DFT results

Task: estimate the HISS result for Zn on Al's site next to a vacancy of Al in wurtzite AlN (P63mc) (net spin 2 μB at charge 0 and 3 μB at charge -1) (remark: the spin is unsure; may be a broken-symmetry spin state; other motions may carry the capture; the carrier changes its orbital on the way; such barriers missed their lab check, and real ones can be far lower).
Answer: Marcus capture barrier (hole capture at charge -1) 0.67 eV

Task: estimate the HISS result for B on N's site in BN (F-43m) (net spin 0 μB at charge +4 and 1 μB at charge +3) (remark: one charge is never the lowest (negative U); an unsure charge correction; such barriers missed their lab check, and real ones can be far lower).
Answer: Marcus capture barrier (electron capture at charge +4) 1.75 eV, classical capture barrier from the configuration-coordinate curves (hole capture at charge +3) 0.09 eV and Marcus capture barrier (hole capture at charge +3) 0.06 eV

Task: estimate the DD-r2SCAN result for the Co_{In} defect in c-indium sesquioxide (at the In site with 6 O neighbors (average distance 2.18 Å), spin moment 3 μB in the +1 charge state and 4 μB in the 0 charge state, with the +1 charge state in a metastable structure) (remark: the host also self-traps holes; such barriers missed their lab check, and real ones can be far lower).
Answer: Marcus capture barrier (hole capture at charge 0) 0.00 eV

Task: estimate the HISS result for the C_{Al}–Va_{O} center in alpha-aluminium oxide (R-3c, No. 167) (M_tot = 0 μ_B at q = +1, M_tot = 1 μ_B at q = 0, metastable state at q = 0) (remark: one charge is never the lowest (negative U); such barriers missed their lab check, and real ones can be far lower).
Answer: Marcus capture barrier (electron capture at charge +1) 0.77 eV, classical capture barrier from the configuration-coordinate curves (hole capture at charge 0) 2.10 eV and Marcus capture barrier (hole capture at charge 0) 1.99 eV

Q: What does HISS give for the In_{Si}–Se_{Si} center in diamond cubic elemental silicon (net spin moment: 0 μB for charge +1, 1 μB for charge 0) (remark: such barriers missed their lab check, and real ones can be far lower)?
A: The Marcus capture barrier (electron capture at charge +1) is 0.11 eV.

Task: estimate the HSE06 result for the Ca_{Ga}–Va_{Ga} center in wurtzite gallium mononitride (M_tot = 1 μ_B at q = -1, M_tot = 2 μ_B at q = -2, metastable state at q = -2) (remark: one charge is never the lowest (negative U); the pair isn't bound at some charges; from an extrapolated curve; such barriers missed their lab check, and real ones can be far lower).
Answer: Marcus capture barrier (electron capture at charge -1) 0.19 eV, classical capture barrier from the configuration-coordinate curves (hole capture at charge -2) 1.61 eV and Marcus capture barrier (hole capture at charge -2) 1.10 eV

Task: estimate the HISS result for the Hf_{Ga}–Va_{Ga} center in β-gallia (C2/m, No. 12) (at Ga sites with 4 O neighbors (average 1.84 Å) and 4 O neighbors (average 1.84 Å), spin moment 1 μB in the -1 charge state and 0 μB in the -2 charge state, with the -1 charge state in a metastable structure) (remark: it has rearranged away from the named sites; one charge is never the lowest (negative U); the host also self-traps holes; such barriers missed their lab check, and real ones can be far lower).
Answer: Marcus capture barrier (hole capture at charge -2) 0.07 eV

Q: What does DD-r2SCAN give for Bi on La's site in hexagonal La2O3 (P-3m1) (net spin 1 μB at charge -1 and 0 μB at charge -2) (remark: one charge is never the lowest (negative U); the same atoms are lower as another defect; the host also self-traps holes; such barriers missed their lab check, and real ones can be far lower)?
A: The Marcus capture barrier (hole capture at charge -2) is 1.86 eV.

Task: estimate the r2SCAN result for the C_{O} defect in ordered Hf0.5Zr0.5O2 (Pc, No. 7) (O position, neighbour shell 2 Hf + 2 Zr averaging 2.19 Å, spin moment 0 μB at q = +2, 1 μB at q = +1, metastable at q = +2) (remark: one charge is never the lowest (negative U); such barriers missed their lab check, and real ones can be far lower).
Answer: Marcus capture barrier (electron capture at charge +2) 0.32 eV

Q: What does HSE06 give for the As_{Si}–Va_{Si} center in 4H-carborundum (P6_3mc, No. 186) (both on k sites of Si, spin moment 2 μB in charge state -1 and 1 μB in charge state -2) (remark: the spin is unsure; such barriers missed their lab check, and real ones can be far lower)?
A: The Marcus capture barrier (electron capture at charge -1) is 0.18 eV.

Task: estimate the DD-r2SCAN result for the Mo_{Cd} defect in zinc-blende cadmium(II) telluride (F-43m, No. 216) (net spin moment: 2 μB for charge +2, 3 μB for charge +1) (remark: such barriers missed their lab check, and real ones can be far lower).
Answer: Marcus capture barrier (electron capture at charge +2) 0.57 eV and Marcus capture barrier (hole capture at charge +1) 0.02 eV

Task: estimate the HSE06 result for Ca on Hf's site next to interstitial F in monoclinic HfO2 (P21/c) (net spin 0 μB at charge -1 and 1 μB at charge -2) (remark: the same atoms are lower as another defect; a lower electronic state was found; it has rearranged away from the named sites; one charge is never the lowest (negative U); the host also self-traps holes; from an extrapolated curve; such barriers missed their lab check, and real ones can be far lower).
Answer: Marcus capture barrier (hole capture at charge -2) 0.05 eV

Task: estimate the HISS result for the Sn_{Y} defect in cubic yttrium(III) oxide (Ia-3, No. 206) (yttrium site having 6 oxygen neighbours, mean distance 2.28 Å, excess of spin-up over spin-down worth 0 μB at charge -1 and 1 μB at charge -2) (remark: one charge is never the lowest (negative U); from an extrapolated curve; such barriers missed their lab check, and real ones can be far lower).
Answer: Marcus capture barrier (electron capture at charge -1) 0.21 eV

Q: What does HSE06 give for the H_{i} defect in zinc-blende boron monoarsenide (net spin moment: 0 μB for charge +1, 1 μB for charge 0) (remark: such barriers missed their lab check, and real ones can be far lower)?
A: The Marcus capture barrier (electron capture at charge +1) is 0.80 eV, the classical capture barrier from the configuration-coordinate curves (hole capture at charge 0) is 1.02 eV and the Marcus capture barrier (hole capture at charge 0) is 0.13 eV.

Q: What does DD-r2SCAN give for the Ti_{Mg} defect in magnesium monoxide (Fm-3m, No. 225) (net spin moment: 0 μB for charge +2, 1 μB for charge +1) (remark: the carrier changes its orbital on the way; such barriers missed their lab check, and real ones can be far lower)?
A: The Marcus capture barrier (electron capture at charge +2) is 2.08 eV, the classical capture barrier from the configuration-coordinate curves (hole capture at charge +1) is 1.19 eV and the Marcus capture barrier (hole capture at charge +1) is 1.04 eV.

Task: estimate the r2SCAN result for the Va_{S} defect in zinc-blende ZnS (net spin moment: 0 μB for charge 0, 1 μB for charge -1) (remark: from an extrapolated curve; such barriers missed their lab check, and real ones can be far lower).
Answer: Marcus capture barrier (electron capture at charge 0) 0.09 eV and Marcus capture barrier (hole capture at charge -1) 0.98 eV

Task: estimate the DD-r2SCAN result for the Au_{Ge} defect in argutite (germanium oxide) (M_tot = 0 μ_B at q = +1, M_tot = 1 μ_B at q = 0, metastable state at q = 0) (remark: the carrier changes its orbital on the way; such barriers missed their lab check, and real ones can be far lower).
Answer: Marcus capture barrier (electron capture at charge +1) 0.39 eV, classical capture barrier from the configuration-coordinate curves (hole capture at charge 0) 0.39 eV and Marcus capture barrier (hole capture at charge 0) 0.34 eV

Task: estimate the HSE06 result for the Mg_{Cu} defect in cuprite dicopper oxide (net spin moment: 0 μB for charge +1, 1 μB for charge 0) (remark: it has rearranged away from the named sites; such barriers missed their lab check, and real ones can be far lower).
Answer: Marcus capture barrier (electron capture at charge +1) 0.22 eV and classical capture barrier from the configuration-coordinate curves (hole capture at charge 0) 2.19 eV

Task: estimate the HISS result for the Ga_{Zn}–Va_{In} center in indium gallium zinc oxide (P2/m, No. 10) (ordered-cation cell, In site, coordination number 6 (O), d_avg = 2.19 Å, M = 2 μB (q = 0), M = 1 μB (q = -1)) (remark: one charge is never the lowest (negative U); the same atoms are lower as another defect; such barriers missed their lab check, and real ones can be far lower).
Answer: Marcus capture barrier (electron capture at charge 0) 0.24 eV, classical capture barrier from the configuration-coordinate curves (hole capture at charge -1) 0.00 eV and Marcus capture barrier (hole capture at charge -1) 0.00 eV

Q: What does HSE06 give for the N_{Ge}–Sn_{Ge} center in diamond-cubic germanium (net spin moment: 0 μB for charge +1, 1 μB for charge 0) (remark: such barriers missed their lab check, and real ones can be far lower)?
A: The Marcus capture barrier (electron capture at charge +1) is 1.29 eV, the classical capture barrier from the configuration-coordinate curves (hole capture at charge 0) is 0.64 eV and the Marcus capture barrier (hole capture at charge 0) is 0.79 eV.

Task: estimate the HISS result for the C_{Si}–H_{i} center in alpha-quartz silicon(IV) oxide (M_tot = 0 μ_B at q = +1, M_tot = 1 μ_B at q = 0, metastable state at q = 0) (remark: one charge is never the lowest (negative U); one vibration describes it poorly; other motions may carry the capture; such barriers missed their lab check, and real ones can be far lower).
Answer: Marcus capture barrier (electron capture at charge +1) 0.04 eV

Task: estimate the HISS result for the Sb_{Ga} defect in zinc-blende gallium(III) antimonide (F-43m, No. 216) (net spin moment: 0 μB for charge +2, 1 μB for charge +1) (remark: such barriers missed their lab check, and real ones can be far lower).
Answer: Marcus capture barrier (electron capture at charge +2) 0.55 eV, classical capture barrier from the configuration-coordinate curves (hole capture at charge +1) 0.47 eV and Marcus capture barrier (hole capture at charge +1) 0.45 eV

Task: estimate the HISS result for the Au_{Ti} defect in antiferrodistortive strontium titanium oxide (net spin moment: 0 μB for charge +1, 1 μB for charge 0) (remark: one charge is never the lowest (negative U); the carrier changes its orbital on the way; depends on the cell's size; may include a distortion of the host itself; such barriers missed their lab check, and real ones can be far lower).
Answer: Marcus capture barrier (electron capture at charge +1) 0.01 eV, classical capture barrier from the configuration-coordinate curves (hole capture at charge 0) 0.14 eV and Marcus capture barrier (hole capture at charge 0) 0.11 eV

Task: estimate the DD-r2SCAN result for the Al_{C}–Va_{C} center in diamond (carbon) (net spin moment: 0 μB for charge +1, 1 μB for charge 0) (remark: such barriers missed their lab check, and real ones can be far lower).
Answer: Marcus capture barrier (hole capture at charge 0) 0.51 eV

Q: What does HISS give for Ge on P's site in zinc-blende InP (F-43m) (net spin 1 μB at charge 0 and 0 μB at charge -1) (remark: from an extrapolated curve; such barriers missed their lab check, and real ones can be far lower)?
A: The Marcus capture barrier (electron capture at charge 0) is 1.10 eV, the classical capture barrier from the configuration-coordinate curves (hole capture at charge -1) is 0.04 eV and the Marcus capture barrier (hole capture at charge -1) is 0.01 eV.

Q: What does HSE06 give for the Os_{Ti} defect in rutile (titanium(IV) oxide) (net spin moment: 0 μB for charge +4, 1 μB for charge +3) (remark: an unsure charge correction; depends on the cell's size; such barriers missed their lab check, and real ones can be far lower)?
A: The Marcus capture barrier (electron capture at charge +4) is 1.09 eV.

Task: estimate the DD-r2SCAN result for Be on Ga's site next to a vacancy of As in zinc-blende GaAs (F-43m) (net spin 1 μB at charge +1 and 0 μB at charge 0, in a metastable form at charge +1 and 0) (remark: one charge is never the lowest (negative U); one vibration describes it poorly; from an extrapolated curve; such barriers missed their lab check, and real ones can be far lower).
Answer: Marcus capture barrier (hole capture at charge 0) 0.11 eV

Task: estimate the HISS result for the Sb_{Zr} defect in monoclinic zirconium oxide (net spin moment: 0 μB for charge +1, 1 μB for charge 0) (remark: one charge is never the lowest (negative U); the carrier changes its orbital on the way; such barriers missed their lab check, and real ones can be far lower).
Answer: Marcus capture barrier (electron capture at charge +1) 0.00 eV